Compound, Symmetry, Functional, Result
Cu3Ni2TaO6, "C2/m, no. 12", r2SCAN+U, density 7.00 g/cm³; decomposition energy (negative if stable) 21 meV per atom
AcMgAgAs2, P3m1, r2SCAN, bulk modulus B0 65 GPa
AgCuF3, "Pnma, no. 62", "r2SCAN, with the LDA for the positron", perfect-crystal positron annihilation lifetime 145 ps
La4Si3O12, "I-43d, no. 220", r2SCAN, bulk modulus B0 65 GPa